When Cl in Cmce (at 6 GPa) is calculated with TASK, the me* is 9.13 m₀. When ZnAl₂Se₄ in R-3m (+1% biaxial strain in the (0001) plane) is calculated with r²SCAN+D4 (remark: doubtful), the me* is 0.19 m₀. When Cd3BeS2Te2 in Pm is calculated with hybrid DFT (HSE06), the me* is 0.18 m₀. When Nb₂MoO₈ in Cmm2 is calculated with v2-sregTM, the me* is 1.48 m₀.